Calculated properties

* Sr2ScNbO6 [Fm-3m]: r2SCAN meta-GGA electron effective mass m* 0.62 m₀
* In4AlP5 [Imm2]: DFT (PBEsol) electron effective mass m* 0.08 m₀
* Na$_2$CdSiS$_2$Se$_2$ [Fmm2]: DFT-LDA electron effective mass m* 0.21 m₀
* Cu$_2$CdSiSe$_4$ [I-42m]: PBEsol+U+SOC electron effective mass m* 0.10 m₀
* KNbS$_3$ [Amm2]: r2SCAN meta-GGA (remark: doubtful: it relaxed to a cell whose proportions differ from the given one's by over 8%) electron effective mass m* 0.76 m₀
* Sr2CdB2O6 [C2/m]: SCAN+rVV10 electron effective mass m* 0.46 m₀
* Li8SF6 [R-3]: LDA+U electron effective mass m* 0.65 m₀
* ordered K$_{0.5}$Rb$_{1.5}$BrClF$_2$ [Amm2]: DFT-LDA electron effective mass m* 1.12 m₀
* K$_2$CaI$_2$Br$_2$ [Cm]: DFT (PBEsol) (remark: doubtful) electron effective mass m* 0.33 m₀
* SrMn$_2$F$_6$ [P-31m]: BEEF-vdW electron effective mass m* 0.55 m₀
* Ca$_3$GaAsO$_3$ [P6$_3$/mmc]: DFT (PBEsol) electron effective mass m* 0.15 m₀
* Ca$_2$MgH$_6$ [P-3m1]: WC (remark: doubtful) electron effective mass m* 0.44 m₀
* ordered Cd$_{0.25}$Zn$_{0.75}$Te$_{0.75}$Se$_{0.25}$ [Pmm2]: r2SCAN meta-GGA electron effective mass m* 0.11 m₀
* Te$_4$AsP$_3$I$_4$ [P3m1]: rVV10 (remark: doubtful) electron effective mass m* 0.21 m₀
* MgZn2S2Se [I-4m2]: DFT-LDA electron effective mass m* 0.17 m₀
* Pb$_4$SnS$_3$Se$_2$ [I4mm]: TASK electron effective mass m* 0.23 m₀
* KHBr$_2$ [R-3m]: HSE06 hybrid DFT electron effective mass m* 0.44 m₀
* K$_2$NaTa$_3$O$_9$ [P-3m1]: DFT (PBEsol) electron effective mass m* 0.39 m₀
* PbAl2HfSe6 [R-3]: r2SCAN meta-GGA (remark: doubtful) electron effective mass m* 0.66 m₀
* LaYTl$_2$Te$_3$S [Pm]: r2SCAN meta-GGA (remark: doubtful) electron effective mass m* 0.78 m₀
* InAsO$_4$ [Cmmm]: HSE06 hybrid DFT electron effective mass m* 0.22 m₀
* YSc$_2$GaN$_4$ [Cmmm]: r2SCAN meta-GGA electron effective mass m* 0.29 m₀
* Ag$_2$PbGeS$_2$Se$_2$ [C2]: DFT-LDA electron effective mass m* 0.41 m₀
* W$_3$MoSO$_7$ [Pm]: r2SCAN+D3(BJ) electron effective mass m* 0.55 m₀
* SnGe$_4$O$_9$ [C2]: r2SCAN+rVV10 (remark: doubtful) electron effective mass m* 1.20 m₀
* RbTaSI$_4$ [C2]: optB88-vdW electron effective mass m* 0.90 m₀
* Na2Hf3ZrN6 [Cm]: DFT (PBEsol) (remark: doubtful) electron effective mass m* 0.63 m₀
* Rb$_2$PI$_5$ [I4mm]: HISS electron effective mass m* 0.49 m₀
* RbLiSnCl$_6$ [P312]: r2SCAN meta-GGA electron effective mass m* 1.12 m₀
* ordered Zn$_{0.25}$Cd$_{0.75}$Te [P3m1]: DFT-LDA electron effective mass m* 0.07 m₀
* Cs-Sr-Zn-Bi compound Cs2SrZnBi2 [#115]: r2SCAN meta-GGA electron effective mass m* 0.10 m₀
* BaMgBiBr [R-3m]: r2SCAN+SOC (remark: doubtful) electron effective mass m* 0.22 m₀